First-principles data

Crystal & Symmetry & Case & Functional & Remark & Result \\
\hline
O$_6$Sn$_2$Zr & P-31m, trigonal & - & DFT-r2SCAN & - & E$_{form}$ -2.40 eV/atom \\
BaP$_3$ & C2/m, monoclinic & carriers: electrons, per-atom: 0.1 & DFT-PBEsol & - & superconducting transition temperature at a doping of 0.1 electrons per atom 8.0 K; anisotropic T$_c$ at a doping of 0.1 electrons per atom 8.5 K; electron-phonon coupling strength with 0.1 extra electrons per atom 0.78; ω$_{log}$ at an electron doping of 0.1 e/atom 16.3 meV \\
Gd$_2$HgO$_4$ & P-3m1, trigonal & - & DFT-r2SCAN & - & average sound velocity v$_m$ 1.39 km s⁻¹; fastest elastic wave speed in any crystal direction 5.35 km s⁻¹; slowest speed of sound in any crystal direction 0.57 km s⁻¹; longitudinal acoustic impedance of the polycrystalline aggregate 34.1 MRayl; minimum lattice thermal conductivity at room temperature (Cahill model) 0.57 W m⁻¹ K⁻¹ \\
MgSnY & I4/mmm, tetragonal & - & DFT-r2SCAN & - & E$_{form}$ -0.68 eV/atom \\
Bi$_2$Ga$_2$Sn & I4/mmm, tetragonal & - & r2SCAN+rVV10 & - & magnetic moment per atom 0.00 μ_B/atom \\
Ag3TaTe4 & P-43m & (310) surface & r2SCAN+rVV10 & may be polar & γ$_{surf}$ 0.52 J/m2 \\
Al$_9$Ir$_3$Pr$_2$ (310) surface & Cmcm, orthorhombic & - & DFT-r2SCAN & - & γ$_{surf}$ 1.61 J/m2 \\
SbSc$_3$Te$_3$ & P2$_1$/m, monoclinic & - & r2SCAN+rVV10 & - & magnetic moment per atom 0.00 μ_B/atom \\
LiO$_4$ScV & Imma, orthorhombic & - & DFT-r2SCAN & - & shear elastic modulus 73 GPa; modulus of elasticity in tension 181 GPa \\
In$_3$Sc$_7$ & Immm, orthorhombic & wavelength: 633, thickness: 10 & PBEsol, for the best-conducting or the mean polarisation & above a zero of ε1 at 0.66 eV that is too damped to count & lowest plasmon energy (best-conducting or mean polarization) 12.73 eV \\
NiRe$_3$Ti$_4$ & Im-3m, cubic & start: r²SCAN & G0W0@r2SCAN & - & hot-electron lifetime at 2 eV (G0W0) 11.6 fs; G0W0 electron inelastic mean free path at 2 eV 4.6 nm; G0W0 hole lifetime at 2 eV 5.0 fs; G0W0 hole inelastic mean free path at 2 eV 1.2 nm; G0W0 electron inelastic mean free path at 5 eV 0.8 nm \\
AlAsSeZn & Pmn2$_1$, orthorhombic & temperature: 900, bands: hse06, carriers: holes, doping: 19 & r2SCAN's bands fitted to HSE06's (with spin-orbit coupling) & - & HSE06+SOC band gap of the bands used 2.38 eV \\
Pt$_4$Si & P4/nmm, tetragonal & - & DFT-r2SCAN & - & cell volume per atom 15.4 Å³/atom \\
Cu$_2$Se$_3$SiTeZn & Cm, monoclinic & - & DFT-HSE06 & - & calculated energy band gap 1.38 eV \\
antifluorite Mg$_2$Sn (111) surface & Fm-3m, cubic & - & DFT-r2SCAN & - & γ$_{surf}$ 0.51 J/m2 \\
CrB-type NiPr & - & - & DFT-r2SCAN & - & theoretical density 7.48 g/cm3; energy above the convex hull of competing phases -13 meV/atom; total DOS at the Fermi energy 0.77 per eV per atom \\